Calculated properties

| crystal | system | method | remark | result |
|---|---|---|---|---|
| Mo(110) slab with a p(2×1) array of O adatoms in threefold-coordinated hollows (½ monolayer) | O atom (in OH; bonded to H, and to 3 Mo of the surface) of the adsorbed product of the step H2O → OH* + H* (H2O dissociates at a bond to H), adsorbate coverage of 0.89 per nm² | r2SCAN on r2SCAN+rVV10 geometries | the product may have lower forms | ground-state partial charge on O from Bader analysis -1.26 e; Bader charge on O in the core-hole state, including the charge of the hole -0.85 e; core-hole-induced increase in the adsorbate's Bader electron count (overestimates CT) 0.46 |
| amorphous HfO2 with 6.7 F/nm² | reaction Hf(HCOO)3* + F* → Hf vacancy + HfF(HCOO)3(g) at a top Hf atom (originally bonded to 5 F and 1 O), A = 1.19 nm² per surface cell | HSE06-D3(BJ)//r2SCAN+rVV10 | not checked against measurements; a state may be metastable; one patch of a glass that a learned potential made; the surface is metastable, as it has a lower form | etch product desorption energy 5.22 eV |
| amorphous InGaZnO4 with 6.9 OH per nm² | surface Zn atom (bonded to 3 O, and to N of the adsorbate; 1.2 Å below the adsorbate-free surface's top heavy atom) beside intact adsorbed pyridine, coverage 0.86 per nm² | r2SCAN ΔSCF on r2SCAN+rVV10 geometries | its lab check passed, but had no case like this; one small patch, and a learned potential made the glass; the surface is metastable, as it has a lower form; a bond of the surface opens | Zn 2p3/2 CLS relative to the substrate component 0.01 eV; Zn 2p3/2 core-level shift excluding final-state screening, relative to the same line of the substrate -0.14 eV; final-state (screening) contribution to the Zn 2p3/2 binding energy shift from the substrate line 0.15 eV |
| wurtzite AlN | carbon at the nitrogen position (C_{N}), charge 0, spin 1/2, about Cs symmetry, nucleus: Al with 3 N at 1.89 Å and 1 C at 1.93 Å, 1.93 Å from the atom with the most spin | DD-PBE0 on HSE06 geometries | - | ²⁷Al nuclear quadrupole coupling constant (NQCC) -5.06 MHz; ∫(ρ↑ − ρ↓) dV over the atom's Voronoi cell 0.004 electrons |
| the gas-phase reaction Hf(MeCp)I3 → Hf(MeCp)I2 + I | - | ωB97M(2)//PBE0-D3(BJ) | not checked against measurements | bond dissociation enthalpy at 298 K 346.2 kJ/mol |
| OH-terminated amorphous SiO2 (4.1 OH nm⁻²) | reaction O-H* + MoO2Cl2 → O-MoO2Cl* + HCl at a full inhibitor layer of hexamethyldisilazane (bound by SiMe3(NHSiMe3) + H* → SiC3H9* + SiC3H11N; 2.8 per nm²), 10 Pa gas pressure, 1.45 nm² cell | transition-state theory on r2SCAN+rVV10 | not checked against measurements; one patch of a glass that a learned potential made; the slab has a lower form; with estimated vibrations | Arrhenius activation energy of the surface reaction starting from the adsorbed state at 400 °C 1.01 eV; log10 of the first-order pre-exponential factor for reaction of the adsorbed species in s⁻¹ at 400 °C 11.4; log10(k/s⁻¹) from the adsorbed state at 400 °C 3.9; common logarithm of the rate coefficient for the reverse process (per second) at 400 °C 8.2; decadic logarithm of the reaction probability per incident molecule at 400 °C -10.5 |
| Ru(0001), with a quarter layer of O in hcp hollows (2×2) | Ti atom (in Cl3Ti; bonded to 3 Cl, and to 2 O and Ru of the surface) of the adsorbed product of the step TiCl4 → TiCl3* + Cl*, coverage 0.99 per nm² | PBEsol ΔSCF on r2SCAN+rVV10 geometries | not checked against measurements; the product may have lower forms; less sure for a transition metal in a compound | ΔEB(Ti 2p3/2) relative to Ti bound to 4 Cl in TiCl4(g), with the adsorbate-free work function φ added to the Fermi-referenced EB -3.87 eV |
| a-In-Zn-O (cation ratio In:Zn = 1:3) | Zn atom (bonded to 5 O; 2.51 Å from the defect) at interstitial H (charge +1; as a hydroxyl; nearest metals Zn at 2.3 Å, Zn at 2.4 Å, Zn at 2.5 Å, Zn at 2.6 Å and Zn at 2.7 Å) | DFT (r2SCAN) | not checked against measurements; a learned potential made the glass; without the cell's charged background, about 0.2 eV higher per unit of positive charge; with the core hole its sign may differ | initial-state Zn 1s core-level binding energy shift relative to the Zn average in the defect-free film 0.10 eV; initial-state ΔBE(Zn 1s) vs. the same atom without the defect 0.27 eV |
| SiH2Cl2 on the bare cobalt (0001) surface | coverage 1.19 per nm², reacted: split into SiCl2 (on Co) and 2 × H (on Co), 2 Si-H bonds opened | vdW-DF2 | - | shortest Si-Co bond length between adsorbate and surface 2.28 Å |
| isolated neutral Ag–Hg atom pair | lowest state found, impact parameter b = 0, vs. Ecm | scalar-relativistic r2SCAN | not checked against measurements | r_min at 1 eV 2.188 Å; r_min at 3 eV 2.026 Å; r_min at 10 eV 1.794 Å; r_min at 30 eV 1.553 Å; r_min at 100 eV 1.268 Å; r_min at 300 eV 1.008 Å |
| reaction Sc(Me-amd)3(g) + 3 Al(C2H5)3(g) → Al3Sc(s) + 3 CH3CHNCH3(g) + 9 C2H4(g) + 3 HCN(g) + 6 H2(g) | Me-amd: N,N'-dimethylacetamidinate | optB88-vdW//rev-vdW-DF2 | this method missed its lab check, putting depositions too far uphill | reaction energy without zero-point or thermal corrections 16.32 eV; Gibbs free energy of reaction at 200 °C and 1 bar partial pressure of each gas 3.43 eV; Gibbs free energy of reaction at 300 °C and 1 bar partial pressure of each gas 1.16 eV; Gibbs free energy of reaction at 400 °C and 1 bar partial pressure of each gas -1.10 eV |
| amorphous In-Ga-Zn oxide (In:Ga:Zn = 4:2:3) | H atom (of a hydroxyl; nearest O at 0.995 and 1.82 Å; its O has In at 2.23 Å (which has 5 O), In at 2.26 Å (6 O), In at 2.31 Å (5 O)) at interstitial H (charge +1; as a hydroxyl; nearest metals In at 2.6 Å, In at 2.6 Å, In at 2.7 Å, Ga at 2.8 Å and In at 3.0 Å) | DFT (r2SCAN) | such values missed their lab check, which had only other elements; a learned potential made the glass | C_Q (e²qQ/h) of ²H 0.207 MHz; quadrupolar asymmetry 0.06 |
| amorphous In-Ga-Zn-O (In:Ga:Zn = 5:1:6) | O atom (neighbours Ga at 1.84 Å (which has 4 O), Zn at 1.93 Å (4 O), In at 2.10 Å (3 O); 3.16 Å from the defect) at an O vacancy holding two H (charge +1; as one H on metal and a hydroxyl; the missing O was bonded to 2 In and 1 Ga; nearest metals Ga at 1.9 Å, In at 2.4 Å, In at 2.5 Å, Zn at 3.2 Å and Zn at 3.7 Å) | DFT (r2SCAN) | a learned potential made the glass; this form is never the stable one in HSE06 | s-orbital spin population in the atom's PAW sphere 0.008 electrons; on-site p spin magnetisation within the PAW radius 0.048 electrons |
| adsorbed SiCl4 on Si-terminated tetragonal WSi2(112) | - | RPBE//rev-vdW-DF2 | the same calculation in rev-vdW-DF2 missed its lab check | binding energy to the surface (negative if bound) 0.23 eV; formation energy referenced to gas-phase HCl, SiH4 and H2 -2.52 eV |
| C2H6 on Al-terminated Al3Ti(110) | - | rev-vdW-DF2 | this method missed its lab check on binding energies | harmonic Gibbs free energy of adsorption at 10 Pa and 200 °C 0.73 eV; harmonic Gibbs free energy of adsorption at 10 Pa and 300 °C 0.91 eV; harmonic Gibbs free energy of adsorption at 10 Pa and 400 °C 1.08 eV |
| gas-phase dissociation Zr(OMe)4(CO)⁺ → Zr(OMe)3(CO)⁺ + OCH3 | - | ωB97M-V//ωB97X-D3(BJ) | not checked against measurements | energy change on dissociation at 0 K 1.25 eV |